Simulation summary

PtSi (space group Pnma), interstitial O | PBEsol + defect scattering theory (remark: not checked against measurements; the crystal distorts easily, so it may depend on the cell; may depend on the cell's size; another form has nearly the same energy) | Tr(Δρ0)/(3c) (c → 0) 40.2 μΩ cm per at.% | a-axis residual resistivity per atomic percent in the dilute limit 30.2 μΩ cm per at.% | specific residual resistivity along the b axis (dilute limit) 37.6 μΩ cm per at.% | out-of-plane (c-axis) residual resistivity per at.%, dilute limit 52.9 μΩ cm per at.%
Ni3Si (space group Pm-3m), pair made of C in an interstitial position and a Ni-site vacancy | PBEsol + defect scattering theory (remark: not checked against measurements; may not be converged with the cell's size) | residual resistivity per atomic percent in the dilute limit 60.0 μΩ cm per at.%
Al3Ti (space group I4/mmm), pair made of N in an interstitial position and an Al-site vacancy, vacancy on the 2b Al site, D022 structure | RPBE + defect scattering theory (remark: not checked against measurements) | Tr(Δρ0)/(3c) (c → 0) 16.0 μΩ cm per at.%
LiAl (space group Fd-3m), rearranged defect that replaces one Al with N | RPBE + defect scattering theory (remark: not checked against measurements) | residual resistivity per atomic percent in the dilute limit 140 μΩ cm per at.%
Zr4Al3 (space group P6/mmm), pair made of O in an interstitial position and an Al-site vacancy | r2SCAN + defect scattering theory (remark: not checked against measurements) | Tr(Δρ0)/(3c) (c → 0) 34.5 μΩ cm per at.% | a-axis residual resistivity per atomic percent in the dilute limit 47.6 μΩ cm per at.% | out-of-plane (c-axis) residual resistivity per at.%, dilute limit 8.22 μΩ cm per at.%
CuAl (space group C2/m), pair made of N in an interstitial position and an Al-site vacancy, vacancy on the 4i Al site whose nearest neighbor is Cu at 2.50 Å, cell with β = 125° | LAK + defect scattering theory (remark: not checked against measurements; only metastable, as the same atoms are lower as a pair) | Tr(Δρ0)/(3c) (c → 0) 30.2 μΩ cm per at.%
Cu3Al (space group Pmmn), pair made of O in an interstitial position and an Al-site vacancy, with the a axis shorter than b | LAK + defect scattering theory (remark: not checked against measurements; only metastable, as the same atoms are lower as a pair) | Tr(Δρ0)/(3c) (c → 0) 15.9 μΩ cm per at.%
Ti5Si3 (space group P63/mcm), pair made of C in an interstitial position and a Ti-site vacancy, vacancy on the 6g Ti site | PBEsol + defect scattering theory (remark: not checked against measurements; only the initial slope, as a whole at.% may add far less; probably only metastable against splitting into two defects) | Tr(Δρ0)/(3c) (c → 0) 97.5 μΩ cm per at.%
AuAl (space group P21/m), pair made of O in an interstitial position and an Al-site vacancy, vacancy on the 2e Al site whose nearest neighbor is Au at 2.61 Å, cell with β = 92° | RPBE + defect scattering theory (remark: not checked against measurements; only metastable, as the same atoms are lower as a pair) | Tr(Δρ0)/(3c) (c → 0) 27.6 μΩ cm per at.%
Al5W (space group P6322), pair made of O in an interstitial position and an Al-site vacancy, vacancy on the 6g Al site | LAK + defect scattering theory (remark: not checked against measurements; only the initial slope, as a whole at.% may add far less) | Tr(Δρ0)/(3c) (c → 0) 19.7 μΩ cm per at.%
RhSi (space group Pnma), rearranged defect that began as C on Rh's site | LAK + defect scattering theory (remark: not checked against measurements; only the initial slope, as a whole at.% may add far less; a host atom left its site as it relaxed) | Tr(Δρ0)/(3c) (c → 0) 294 μΩ cm per at.%
Pt2Al3 (space group P-3m1), N at a vacancy of Pt near Pt on Al's site, replacing one 2d Al atom | PBEsol + defect scattering theory (remark: not checked against measurements) | Tr(Δρ0)/(3c) (c → 0) 52.7 μΩ cm per at.%
Al6Re (space group Cmcm), interstitial C next to a vacancy of Al, vacancy on the 8g Al site | PBEsol + defect scattering theory (remark: not checked against measurements; only the initial slope, as a whole at.% may add far less) | Tr(Δρ0)/(3c) (c → 0) 83.9 μΩ cm per at.%
PtAl (space group P213), O at a vacancy of Pt near Pt on Al's site | LAK + defect scattering theory (remark: not checked against measurements; only the initial slope, as a whole at.% may add far less) | residual resistivity per atomic percent in the dilute limit 204 μΩ cm per at.%
NiSi2 (space group Fm-3m), additional atom of germanium, having taken the site of one Si, which it pushed off | PBEsol + defect scattering theory (remark: not checked against measurements; the real crystal may never be dilute in its defects; less reliable, as a host atom has left its site) | residual resistivity per atomic percent in the dilute limit 23.9 μΩ cm per at.%
Ni2Al3 (space group P-3m1), pair made of Ru in an interstitial position and an Al-site vacancy, vacancy on the 1a Al site, in a hole beside the vacant site | r2SCAN + defect scattering theory (remark: not checked against measurements) | Tr(Δρ0)/(3c) (c → 0) 32.9 μΩ cm per at.% | a-axis residual resistivity per atomic percent in the dilute limit 26.9 μΩ cm per at.% | out-of-plane (c-axis) residual resistivity per at.%, dilute limit 45.0 μΩ cm per at.%
RuAl (space group Pm-3m), B on Al's site near Al on Ru's site | RPBE + defect scattering theory (remark: not checked against measurements) | residual resistivity per atomic percent in the dilute limit 10.5 μΩ cm per at.%
Ru2Al3 (space group I4/mmm), pair made of O in an interstitial position and an Al-site vacancy, vacancy on the 2a Al site | r2SCAN + defect scattering theory (remark: not checked against measurements; only metastable, as the same atoms are lower as a pair) | Tr(Δρ0)/(3c) (c → 0) 53.5 μΩ cm per at.% | a-axis residual resistivity per atomic percent in the dilute limit 31.9 μΩ cm per at.% | out-of-plane (c-axis) residual resistivity per at.%, dilute limit 96.8 μΩ cm per at.%
CaSi (space group Cmcm), pair made of O in an interstitial position and a Ca-site vacancy | r2SCAN + defect scattering theory (remark: not checked against measurements; only metastable, as the same atoms are lower as a pair) | Tr(Δρ0)/(3c) (c → 0) 58.6 μΩ cm per at.% | a-axis residual resistivity per atomic percent in the dilute limit 59.7 μΩ cm per at.% | specific residual resistivity along the b axis (dilute limit) 82.3 μΩ cm per at.% | out-of-plane (c-axis) residual resistivity per at.%, dilute limit 34.0 μΩ cm per at.%
OsAl (space group Pm-3m), pair made of N in an interstitial position and an Os-site vacancy | r2SCAN + defect scattering theory (remark: not checked against measurements; spin-orbit coupling would change it) | residual resistivity per atomic percent in the dilute limit 10.9 μΩ cm per at.%